Computed values

CHfN3Ti3 (P4/mmm) by GGA-PBE => a 4.349 Å, unit-cell parameter c 4.389 Å
Cl3CsMg (P63/mmc) by GGA-PBEsol => a 7.199 Å, unit-cell parameter c 6.141 Å, volumetric mass density 3.176 g/cm^3, ⟨d_NN⟩ 2.712 Å, shortest interatomic distance d_min 2.490 Å [observed: a = 7.269, c = 6.187 Å (hexagonal, CsNiCl3 type, single crystal, X-ray diffraction), density 3.09 g/cm³ (hexagonal, CsNiCl3 type, single crystal, X-ray density)]
MoSSe (P-3m1) by PBE+D3(BJ) => a 3.209 Å, unit-cell parameter c 24.79 Å
Ga6S5Se, Cd(Ga) defect (site 3 of 6) in a sheet, site fraction 1/18 by DFT-LDA => a 3.623 Å, b-axis lattice constant 18.81 Å, thickness excluding van der Waals radii 4.774 Å, mean dopant-site bond length (CN = 4) 2.483 Å, areal strain based on area per atom 1.804 %